TaNbRuCu (P2/m) by WC => average DOS within approximately ±0.2 eV of the Fermi level 0.774 states/eV per atom, mean magnitude of the group velocity on the Fermi surface 4.605 10⁵ m/s, ħω_p (directional average) 5.918 eV, ρ0λ averaged over transport directions 7.808 10⁻¹⁶ Ω m²
SnZr2Se3Te3 (Cm) by DFT-HSE06 => average DOS within approximately ±0.2 eV of the Fermi level 0.190 states/eV per atom
Ta2PtCu3 (R-3m) by r²SCAN+SOC => average DOS within approximately ±0.2 eV of the Fermi level 0.878 states/eV per atom
Zr2TiAu (P4/mmm), same cell size and shape as Zr2TiCu by DFT-PBEsol => average DOS within approximately ±0.2 eV of the Fermi level 0.771 states/eV per atom, ħω_p (directional average) 3.796 eV, in-plane Drude plasma frequency 4.222 eV, c-axis Drude plasma frequency 2.755 eV, ρ0λ averaged over transport directions 12.74 10⁻¹⁶ Ω m², basal-plane ρλ 9.974 10⁻¹⁶ Ω m²